Simulation summary

| compound | functional | remark | work of interfacial separation [J m⁻²] |
|---|---|---|---|
| film of P2<sub>1</sub>3 PtAl(100) on Cmce Ta<sub>3</sub>I<sub>7</sub>(001) | r2SCAN+rVV10 | this method failed a lab check: work of separation | 0.33 |